First-principles data

HSE06 on r2SCAN geometries predicts that an O atom (bonded to 4 Zn; 3.55 Å from the defect) at interstitial H (charge -1; as a hydroxyl; nearest metals Zn at 2.5 Å, Zn at 2.6 Å, In at 2.6 Å, In at 2.8 Å and Ga at 2.9 Å) in amorphous-phase InGaZnO<sub>4</sub> (remark: such values missed their lab check; a learned potential made the glass; metals trap two of the electrons, and in HSE06 such forms are almost never as stable as charge +1; includes a lasting rearrangement of the glass) has a ¹⁷O QCC (C_Q) of 2.72 MHz.